Simulation summary

r2SCAN meta-GGA predicts that monoclinic VRh$_{2}$Pt$_{6}$ (C2/m, monoclinic) has a d ln μ/d ln V of the magnetic moment μ of 10.8 and a bulk modulus of elasticity of 251 GPa.

r2SCAN meta-GGA predicts that monoclinic Y$_{2}$Ru$_{2}$Si$_{2}$C (C2/m, monoclinic) has a mean ε2 over 800–2500 nm (interband only, no Drude term) of 27.

r2SCAN+U gives CaMo(PO4)2 (C2/m) an energy above the convex hull of 5 meV/atom and a theoretical density of 3.59 g/cm^3.

r2SCAN meta-GGA gives monoclinic KNa$_{5}$H$_{6}$ (C2/m, monoclinic) an energy above the convex hull of 24 meV/atom, a cohesive energy (E$_{coh}$) of 1.95 eV/atom and a theoretical density of 1.45 g/cm^3.